DFT results

Within r²SCAN+U, CoFe2F8 (I-42m, tetragonal) is found to have a theoretical minimum vertical gap between the valence and conduction bands of 2.42 eV.
AcFe2PaO8 (I-4m2, tetragonal) was studied in HSE06 hybrid DFT, where its theoretical minimum vertical gap between the valence and conduction bands equals 2.18 eV and its theoretical energy gap including spin-orbit interaction equals 1.81 eV.
Within HSE06 hybrid DFT, C20H18F8I2N4O2 (P-1, triclinic) is found to have a theoretical minimum vertical gap between the valence and conduction bands of 4.75 eV, a theoretical energy gap including spin-orbit interaction of 4.72 eV and a theoretical min. direct gap (incl. SOC) of 4.74 eV.
Within HSE06 hybrid DFT, C7H7Br2N (P21/c, monoclinic) is found to have a theoretical minimum vertical gap between the valence and conduction bands of 4.44 eV and a theoretical energy gap including spin-orbit interaction of 4.39 eV.
CsEu(BH4)3 (P21212, orthorhombic) was studied in HSE06 hybrid DFT, where its theoretical minimum vertical gap between the valence and conduction bands equals 3.40 eV.
CrSnVO6 (P42nm, tetragonal) was studied in HSE06 hybrid DFT, where its theoretical minimum vertical gap between the valence and conduction bands equals 1.87 eV and its theoretical energy gap including spin-orbit interaction equals 1.87 eV.
Within HSE06 hybrid DFT, Hg3PuO2F6 (Cmmm, orthorhombic) is found to have a theoretical minimum vertical gap between the valence and conduction bands of 2.51 eV.
AgPdSbSe3 (P212121) was studied in HSE06 hybrid DFT, where its theoretical minimum vertical gap between the valence and conduction bands equals 1.08 eV, its theoretical energy gap including spin-orbit interaction equals 1.00 eV and its theoretical min. direct gap (incl. SOC) equals 1.04 eV.
Within HSE06 hybrid DFT, C20H11ClN2O3 (P-1) is found to have a theoretical minimum vertical gap between the valence and conduction bands of 1.73 eV and a theoretical energy gap including spin-orbit interaction of 1.66 eV.
Sr3CaU2N6 (C2/m, monoclinic) was studied in HSE06 hybrid DFT, where its theoretical minimum vertical gap between the valence and conduction bands equals 1.92 eV.
Tl3YBi2S6 (C2/m) was studied in HSE06 hybrid DFT, where its theoretical minimum vertical gap between the valence and conduction bands equals 1.96 eV, its theoretical energy gap including spin-orbit interaction equals 1.16 eV and its theoretical min. direct gap (incl. SOC) equals 1.57 eV.
Within r2SCAN meta-GGA, Mg2Zn2As3 (C2/m, monoclinic) is found to have a theoretical minimum vertical gap between the valence and conduction bands of 0.43 eV.
GaHCl2 (C2/c, monoclinic) was studied in r²SCAN+rVV10, where its theoretical minimum vertical gap between the valence and conduction bands equals 5.35 eV.
Within HSE06 hybrid DFT, AgVO3 (Cmcm, orthorhombic) is found to have a theoretical minimum vertical gap between the valence and conduction bands of 2.41 eV and a theoretical energy gap including spin-orbit interaction of 2.39 eV.
PtP2S6 (C2, monoclinic) was studied in GW (G0W0@r²SCAN), where its theoretical minimum vertical gap between the valence and conduction bands equals 2.24 eV, its quasiparticle residue at the top of the valence band equals 0.74, its quasiparticle weight at the conduction band minimum equals 0.75, its theoretical energy gap including spin-orbit interaction equals 1.97 eV and its theoretical min. direct gap (incl. SOC) equals 2.25 eV.
Within HSE06 hybrid DFT, Ca2FePdO6 (C2/m) is found to have a theoretical minimum vertical gap between the valence and conduction bands of 0.41 eV.
Within HSE06 hybrid DFT, C5H6BrClN4 (C2/c, monoclinic) is found to have a theoretical minimum vertical gap between the valence and conduction bands of 4.32 eV and a theoretical energy gap including spin-orbit interaction of 4.32 eV.
Within HSE06 hybrid DFT, Ni2Ge(BO3)2 (R-3, rhombohedral) is found to have a theoretical minimum vertical gap between the valence and conduction bands of 4.03 eV.
CsZnPuSe3 (Cmcm) was studied in HSE06 hybrid DFT, where its theoretical minimum vertical gap between the valence and conduction bands equals 2.26 eV.
Fr2Ag2ZrTe4 (C222, orthorhombic) was studied in HSE06 hybrid DFT, where its theoretical minimum vertical gap between the valence and conduction bands equals 2.35 eV, its theoretical energy gap including spin-orbit interaction equals 2.02 eV and its theoretical min. direct gap (incl. SOC) equals 2.32 eV.
K8P2S (Immm, orthorhombic) was studied in HSE06 hybrid DFT, where its theoretical minimum vertical gap between the valence and conduction bands equals 1.37 eV and its theoretical energy gap including spin-orbit interaction equals 1.31 eV.
Cd5(BO3)3F (Cm, monoclinic) was studied in HSE06 hybrid DFT, where its theoretical minimum vertical gap between the valence and conduction bands equals 3.46 eV and its theoretical energy gap including spin-orbit interaction equals 3.39 eV.
rutile CoF2 was studied in r²SCAN+U, where its theoretical minimum vertical gap between the valence and conduction bands equals 3.86 eV.
CsEuS2 (P63/mmc) was studied in HSE06 hybrid DFT, where its theoretical minimum vertical gap between the valence and conduction bands equals 1.46 eV.